Simulation summary

| crystal | symmetry | functional | mean density of states in a window of roughly ±0.4 eV centred on EF [states/eV per atom] | GH [GPa] | E_VRH [GPa] | Poisson's ratio (Hill) | polycrystalline longitudinal sound velocity [km s⁻¹] | aggregate shear-wave velocity VS [km s⁻¹] |
|---|---|---|---|---|---|---|---|---|
| monoclinic La4PdPS2 | P2/m | GGA-PBEsol | 0.600 | 34.69 | 90.86 | 0.310 | 4.534 | 2.381 |